HSEsol run on Cu₄As (I4/m), (110)-oriented surface, 12.3-Å-thick slab finished: work function Φ = 4.04 eV
PBEsol+D3 run on GaAl2P3 (P3m1), neutral P vacancy (next to 4 Al), 24-atom cell (remark: doubtful: the moment doesn't fit the electron count, so bands are partly filled on this k-mesh) finished: computed widest gap in the density of states around E_F = 0.496 eV, computed energy of the lowest unoccupied state relative to the highest occupied state = 0.000 eV
r²SCAN+D3(BJ) run on Al₂InNP₂ (Imm2), neutral vacant aluminum site (Va_Al), 30-atom supercell, elemental reference states (remark: doubtful: it includes the strain energy of another functional's geometry) finished: formation energy E_f = 6.31 eV
r2SCAN run on Bi₂SOTe (I4̄m2) finished: average volume per atom = 24.1 Å³ per atom
PBEsol run on CuMg₂Ca₂, film with its surfaces parallel to the (112̄0) planes, ~8 Å thick, indexed on the ordered crystal's axes, outermost Ca replaced by Li finished: work function Φ = 3.44 eV
r2SCAN run on AlAg₄Mg₃ (I4/mmm), gold at the magnesium position (Au_Mg) (14-fold site), 6.67% Au substitution finished: density of states within about 0.4 eV of the Fermi energy = 0.235 states/eV per atom
PBEsol run on SrClBr (P4/nmm), neutral vacant chlorine site (Va_Cl), 24-atom supercell, elemental reference states finished: formation energy E_f = 4.51 eV
r2SCAN run on Ir₅Cr, film with its surfaces parallel to the (101̄0) planes, approximately 12 Å in thickness, {11-20}-oriented in the parent hexagonal frame, cobalt in place of the outermost iridium (remark: doubtful: the cells may be in different spin or electronic states, so their differences needn't come from the stated change) finished: work function Φ = 4.35 eV
r²SCAN+rVV10 run on V5S8 (C2/m), Co substituting for V (site 1 of 3), 1 in 10 finished: net spin magnetization integrated over the cell = 16 μB, maximum spin magnetic moment on a single atom = 1.892 μB
BEEF-vdW run on NbZrTe₄ (P3̄m1), chromium at the niobium position (Cr_Nb), substituted fraction x = 1/4 (remark: doubtful: it includes the strain energy of another functional's geometry) finished: substitution energy E_sub = 0.62 eV
r2SCAN run on InCuNi₄ (F4̄3m), zinc at the nickel position (Zn_Ni), substituted fraction x = 1/16 (remark: not the ground state; doubtful) finished: unit cell dimension a = 6.690 Å, avg. dopant–NN distance (6 neighbors) = 2.362 Å, ΔV_atom/V_atom = 1.211 %
WC run on V₅TaC₄ (C2/m), (100)-oriented surface, 6.1-Å-thick slab finished: density of states within about 0.2 eV of the Fermi energy = 1.038 states/eV per atom